First-principles data

atomic H adsorbed on bare monoclinic HfO2(001) (coverage 0.95 per nm²) was studied in r2SCAN+rVV10 (remark: not checked against measurements; the surface is metastable, as it has a lower form), where its energy of adsorption, negative when adsorption is favorable equals -1.60 eV and its adsorption energy relative to ½ H₂ equals 0.74 eV. Within vdW-DF2, tBuNH2 adsorbed on Ru(0001), with a quarter layer of O in hcp hollows (2×2) (coverage 0.99 per nm², intact) (remark: not checked against measurements) is found to have an energy of adsorption, negative when adsorption is favorable of -1.26 eV. trisilylamine adsorbed on bare α-quartz SiO2(0001), closed by siloxane bridges (associative (non-dissociative) adsorption at 0.70 nm⁻²) was studied in RPBE-D3//r2SCAN+rVV10 (remark: not checked against measurements), where its energy of adsorption, negative when adsorption is favorable equals -0.45 eV. NEt3 adsorbed on Si(100)-(2×1), with one H on each dimer atom (coverage 0.85 per nm², intact) was studied in ωB97M-V//r2SCAN+rVV10 (remark: not checked against measurements), where its energy of adsorption, negative when adsorption is favorable equals -0.48 eV. MeOH adsorbed on bare α-Al2O3(0001) (coverage 0.73 per nm², intact) was studied in RPBE-D3//r2SCAN+rVV10, where its energy of adsorption, negative when adsorption is favorable equals -1.37 eV. Within RPBE, the NH₂ adsorption complex on clean Ni(111) (associative (non-dissociative) adsorption at 1.20 nm⁻²) (remark: the same calculation in r2SCAN+rVV10 missed its lab check) is found to have an energy of adsorption, negative when adsorption is favorable of -2.39 eV. Within RPBE//rev-vdW-DF2, CH₃-precovered Rh(111) (6.0 CH₃ per nm²) with adsorbed RhCl(CO)₂ (surface cell area 1.01 nm²) (remark: the same calculation in rev-vdW-DF2 missed its lab check on clean surfaces; the search may have missed a lower arrangement of the layer) is found to have an E_ad (negative = bound) of -0.99 eV and a change in adsorption energy relative to the clean surface (positive = weaker binding) of 0.93 eV. Within HSE06-D3//r2SCAN+rVV10, Hf(OiPr)4 adsorbed on β-Si3N4(0001) with 6.0 NH2 and 6.0 NH per nm² (associative (non-dissociative) adsorption at 0.67 nm⁻²) (remark: not checked against measurements; counts from the monomer, though the vapour can be largely dimers) is found to have an energy of adsorption, negative when adsorption is favorable of -1.49 eV. HBr adsorbed on the Mo (321) facet was studied in r2SCAN+rVV10//rev-vdW-DF2 (remark: the same calculation in rev-vdW-DF2 missed its lab check), where its E_ad (negative = bound) equals -0.69 eV. H₂O on F-terminated TiN(111), with a full F layer occupying the next N layer's sites (associative (non-dissociative) adsorption at 1.08 nm⁻²) was studied in rev-vdW-DF2 (remark: not checked against measurements; an idealized termination), where its energy of adsorption, negative when adsorption is favorable equals -0.11 eV. Within RPBE//rev-vdW-DF2, adsorbed atomic Cl on Si-terminated tetragonal-phase MoSi₂(112) precovered with 7.3 × 10¹⁴ Si atoms/cm² (surface cell area 1.24 nm²) (remark: the same calculation in rev-vdW-DF2 missed its lab check on clean surfaces; the surface itself rearranges; the layer rearranges into a lower form than its reference; the search may have missed a lower arrangement of the layer) is found to have an E_ad (negative = bound) of -3.21 eV and a change in adsorption energy relative to the clean surface (positive = weaker binding) of 0.24 eV. Within optB88-vdW//rev-vdW-DF2, the Si-terminated C49-TiSi₂(021) slab (cell edges a < c < b) with adsorbed SiBr₃I (remark: the same calculation in rev-vdW-DF2 missed its lab check) is found to have an E_ad (negative = bound) of -0.70 eV and an E_form using HBr, SiH₄, HI and H₂ gases as references of -3.69 eV. CO on the Si-terminated (101̄2) surface of TaSi₂ was studied in rev-vdW-DF2 (remark: this method missed its lab check), where its E_ad (negative = bound) equals -1.42 eV and its formation energy relative to CH₄(g), H₂O(g) and H₂(g) equals 1.33 eV. O₂ adsorbed on the Ir(111) surface precovered with 9.7 × 10^14 O atoms/cm² (surface cell area 1.03 nm²) was studied in RPBE//rev-vdW-DF2 (remark: the same calculation in rev-vdW-DF2 missed its lab check on clean surfaces; the layer rearranges into a higher form than its reference, and a lower one may exist; the search may have missed a lower arrangement of the layer), where its E_ad (negative = bound) equals 0.32 eV and its change in adsorption energy relative to the clean surface (positive = weaker binding) equals 1.19 eV.